Calculated properties

Compound	Case	Method	Remark	Shortest edge of the pseudocubic cell [Å]	Middle edge of the pseudocubic cell [Å]	Longest edge of the pseudocubic cell [Å]
monoclinic HfO2 (P21/c)	+1% biaxial strain relative to the polar phase's (001) plane, lowest-energy orientation for this phase	r2SCAN	not checked against measurements	5.080	5.238	5.299
monoclinic (P21/c) ZrO2 with La on 12.5% and Si on 6.25% of cation sites and compensating vacancies on 3.12% of O sites	no applied stress, one SQS realization with cell contents Zr26La4Si2O62	PBEsol	not checked against measurements	5.217	5.242	5.345
Hf0.5Zr0.5O2 in the tetragonal P42/nmc structure with Mg replacing 9.38% of the cations, charge-balanced by vacancies on 4.69% of the O sites	no applied stress, one SQS realization with cell contents Zr15Hf14Mg3O61	r2SCAN	not checked against measurements	5.072	5.073	5.130
tetragonal (P42/nmc) ZrO2 with Sn on 3.12% of the cation sites	stress-free, one quasi-random Zr31SnO64 cell	HSE06	not checked against measurements	5.075	5.075	5.210
tetragonal Hf0.5Zr0.5O2:Ge (P42/nmc, Ge at 25% of cations)	no applied stress, one SQS realization with cell contents Hf12Zr12Ge8O64	LDA	not checked against measurements; the tetragonal cell is distorted, and is tetragonal only on average	4.932	4.970	5.180
antipolar orthorhombic (Pbca) Hf0.5Zr0.5O2 doped with 3.12 cat.% Mg, charge-compensated by oxygen vacancies on 1.56% of the O sites	epitaxial constraint: polar phase (111), biaxial strain +2%, orientation of lowest energy for this phase, 1 SQS, Zr16Hf15MgO63	LDA	not checked against measurements	5.023	5.059	5.239
monoclinic P21/c ZrO2 co-doped with Mg (3.12%) and Ta (6.25%) on the cation sublattice	no applied stress, one SQS realization with cell contents Zr29Ta2MgO64	r2SCAN+rVV10	not checked against measurements	5.111	5.215	5.279
Ca-doped monoclinic ZrO2 (P21/c) with 3.12% of cation sites doped, charge-compensating O vacancies on 1.56% of O sites and uncompensated O vacancies on a further 1.56%	no applied stress, one SQS realization with cell contents Zr31CaO62	PBEsol	not checked against measurements	5.136	5.212	5.300
Hf0.5Zr0.5O2:V,N (P21/c monoclinic) with 6.25% cation-site V and 3.12% anion-site N	no applied stress, one SQS realization with cell contents Hf15Zr15V2O62N2	HSE06	not checked against measurements	5.135	5.155	5.312
Ge:ZrO2 (monoclinic P21/c, 12.5% cation substitution, dopants clustered on adjacent sites)	σ = 0, Zr28Ge4O64 supercell	LDA	not checked against measurements; the monoclinic phase is strongly distorted	5.050	5.064	5.299
antipolar orthorhombic (Pbca) ZrO2 doped with 9.38 cat.% Ba, charge-compensated by oxygen vacancies on 4.69% of the O sites	no applied stress, one SQS realization with cell contents Zr29Ba3O61	r2SCAN+rVV10	not checked against measurements	5.069	5.197	5.296
monoclinic (P21/c) Hf0.5Zr0.5O2 with La on 12.5% and Si on 6.25% of cation sites and compensating vacancies on 3.12% of O sites	no applied stress, one SQS realization with cell contents Hf13Zr13La4Si2O62	LDA	not checked against measurements	5.161	5.185	5.279
monoclinic (P21/c) ZrO2 with Y on 12.5% of the cation sites and compensating vacancies on 3.12% of the O sites, with the dopants filling adjacent cation planes in turn, normal to the polar phase's a axis	stress-free, Zr28Y4O62 cell	PBEsol	-	5.178	5.216	5.333
monoclinic (P21/c) ZrO2 with Ti on 12.5% of the cation sites	stress-free, one quasi-random Zr28Ti4O64 cell	PBEsol	not checked against measurements	5.086	5.174	5.270
Ba-substituted m-phase ZrO2 (P21/c) with a Ba cation fraction of 3.12% and a compensating O-vacancy fraction of 1.56%	epitaxial constraint: polar phase (111), biaxial strain +3%, orientation of lowest energy for this phase, 1 SQS, Zr31BaO63	r2SCAN+rVV10	not checked against measurements	5.012	5.186	5.372
Ga-substituted m-phase ZrO2 (P21/c) with a Ga cation fraction of 6.25% and a compensating O-vacancy fraction of 1.56%	epitaxial constraint: polar phase (001), biaxial strain +1%, orientation of lowest energy for this phase, 1 SQS, Zr30Ga2O63	r2SCAN+rVV10	not checked against measurements	5.101	5.181	5.314
magnesium and tungsten co-doped tetragonal-phase Hf0.5Zr0.5O2 (P42/nmc), at 3.12% and 3.12% of cation sites, respectively	no applied stress, one SQS realization with cell contents Hf15Zr15MgWO64	LDA	not checked against measurements	5.014	5.017	5.112
antipolar orthorhombic (Pbca) Hf0.5Zr0.5O2 with Ga on 6.25% of the cation sites and compensating vacancies on 1.56% of the O sites	clamped to the polar phase's (111) plane at -1% biaxial strain, in its own lowest orientation, one quasi-random Hf15Zr15Ga2O63 cell	LDA	not checked against measurements	4.942	4.998	5.156
Be-substituted m-phase ZrO2 (P21/c) with a Be cation fraction of 6.25% and a compensating O-vacancy fraction of 3.12%	no applied stress, one SQS realization with cell contents Zr30Be2O62	r2SCAN+rVV10	not checked against measurements	5.151	5.178	5.333
antipolar orthorhombic (Pbca) HfO2 doped with 3.12 cat.% Sr, charge-compensated by oxygen vacancies on 1.56% of the O sites	epitaxial constraint: polar phase (111), biaxial strain +3%, orientation of lowest energy for this phase, 1 SQS, Hf31SrO63	r2SCAN+rVV10	not checked against measurements	5.088	5.126	5.299
Y-substituted m-phase HfO2 (P21/c) with an Y cation fraction of 6.25% and a compensating O-vacancy fraction of 1.56%	epitaxial constraint: polar phase (001), biaxial strain -2%, orientation of lowest energy for this phase, 1 SQS, Hf30Y2O63	r2SCAN+rVV10	not checked against measurements	4.934	5.140	5.347
HfO2 in the tetragonal P42/nmc structure with Gd replacing 6.25% of the cations, charge-balanced by vacancies on 1.56% of the O sites	epitaxial constraint: polar phase (111), biaxial strain -3%, orientation of lowest energy for this phase, 1 SQS, Hf30Gd2O63	LDA	not checked against measurements; the tetragonal cell is distorted, and is tetragonal only on average	5.063	5.084	5.197
antipolar ZrO2 (orthorhombic, Pbca, No. 61) with an overall Ge cation-site occupancy of 6.25% and dopants filling consecutive cation planes in sequence parallel to the polar phase's ac plane	σ = 0, Zr30Ge2O64 supercell	PBEsol	not checked against measurements	5.016	5.054	5.223
titanium-doped Hf0.5Zr0.5O2, monoclinic P21/c polymorph, 37.5% cation-site doping	no applied stress, one SQS realization with cell contents Ti12Hf10Zr10O64	r2SCAN	not checked against measurements	5.025	5.070	5.268